Q: What does r2SCAN+rVV10 give for one Ar atom in non-crystalline ZrSiO$_{4}$ (most favorable site in one cell, center to nearest glass atom 2.78 Å before insertion, shortest contact after insertion 2.94 Å for Ar–O, no thermal motion) (remark: a learned potential made the glass)?
A: The atoms-in-molecules (AIM) charge on argon is -0.01 e, the maximum displacement d$_{max}$ of any glass atom is 0.20 angstrom and the glass deformation energy E$_{def}$ is 0.06 eV.

Q: What does DFT-r2SCAN give for Ar bound to the Al vacancy in AuAl$_{2}$ (Fm-3m, No. 225) (Ar adjacent to 4 Au and 6 Al)?
A: The partial charge on argon from Bader analysis is -0.10 e and the Ar Bader volume is 18.8 Å3.

Task: estimate the r2SCAN+rVV10 result for one Ar atom in non-crystalline GeO$_{2}$ (most favorable site in one cell, center to nearest glass atom 3.25 Å before insertion, shortest contact after insertion 3.29 Å for Ar–O, no thermal motion) (remark: a learned potential made the glass).
Answer: atoms-in-molecules (AIM) charge on argon 0.00 e, maximum displacement d$_{max}$ of any glass atom 0.04 angstrom and glass deformation energy E$_{def}$ 0.00 eV

Q: What does r2SCAN+rVV10 give for one Ar atom in non-crystalline MgSiO$_{3}$ (most favorable site in one cell, center to nearest glass atom 2.27 Å before insertion, shortest contact after insertion 2.66 Å for Ar–O, no thermal motion) (remark: a learned potential made the glass)?
A: The atoms-in-molecules (AIM) charge on argon is -0.03 e, the maximum displacement d$_{max}$ of any glass atom is 0.46 angstrom and the glass deformation energy E$_{def}$ is 0.33 eV.